Within r²SCAN, substitutional gallium on the platinum site (Ga_Pt) in HfRhPtZn (I-4m2, no. 119) (substituted fraction x = 1/8) is found to have a DOS near EF (about ±0.4 eV) of 0.349 states/eV per atom.
La2Pd4AgGa3 (P-4m2) was studied in optB88-vdW (remark: doubtful: the k-mesh, or the interpolation on it, may be too coarse), where its DOS near EF (about ±0.4 eV) equals 0.570 states/eV per atom.
A neutral missing iridium atom (v_Ir) in Y3Ir2NiAl3 (P31m, no. 157) (cell size N_atoms = 27) was studied in GGA-PBEsol, where its DOS near EF (about ±0.4 eV) equals 0.655 states/eV per atom.
Ir substituting for Ru in Ru2ZnO6 (P42/mnm) (1 in 8) was studied in LDA (remark: doubtful: the average over energy may be far from the value at the Fermi level itself, and can even change the other way), where its DOS near EF (about ±0.4 eV) equals 0.569 states/eV per atom.
Sr3CaZn2 (P4/mmm, no. 123) was studied in HSE, where its DOS near EF (about ±0.4 eV) equals 0.719 states/eV per atom.
Ba2LaHfO6 (C2/m) was studied in GGA-PBEsol, where its DOS near EF (about ±0.4 eV) equals 0.816 states/eV per atom.
Within GGA-PBEsol, substitutional aluminum on the gallium site (Al_Ga) in FeSi-type PdGa (substituted fraction x = 1/16) is found to have a DOS near EF (about ±0.4 eV) of 0.284 states/eV per atom.
Within GGA-PBEsol, Pt6Ni5P (Immm, no. 71) is found to have a DOS near EF (about ±0.4 eV) of 1.311 states/eV per atom, a spin polarization P close to the Fermi level of -37.97 %, a Hill shear modulus of 73.51 GPa, a Young's modulus E in the Hill approximation of 200.5 GPa, a largest local spin magnetic moment μ_spin of 0.676 μB and an isotropic Poisson ratio (VRH) of 0.363.
Within r²SCAN, Nb3VRh4In2 (Amm2, no. 38) (remark: doubtful: the average over energy may be far from the value at the Fermi level itself, and can even change the other way) is found to have a DOS near EF (about ±0.4 eV) of 0.788 states/eV per atom.
W2Mo3AlN6 (P3m1, no. 156) was studied in optB86b-vdW, where its DOS near EF (about ±0.4 eV) equals 0.584 states/eV per atom.
Within mTASK, a neutral missing calcium atom (v_Ca) (site 1 of 2) in Ca3Pd2As4 (C2/m, no. 12) (cell size N_atoms = 36) (remark: doubtful) is found to have a DOS near EF (about ±0.4 eV) of 0.345 states/eV per atom.
Within r²SCAN, a neutral missing oxygen atom (v_O) in Sc3GaO (P6_3/mmc, no. 194) (cell size N_atoms = 30) is found to have a DOS near EF (about ±0.4 eV) of 0.850 states/eV per atom.